Calculated properties

r2SCAN run on ZnIn2Al2O7 (R3m), (11-23) surface (remark: may be polar) finished: surface energy σ = 1.56 J/m²
r2SCAN+rVV10 run on triclinic GaTi4VO12 (P1, no. 1) finished: ρ_calc = 4.52 g cm⁻³, E_coh = 6.45 eV/atom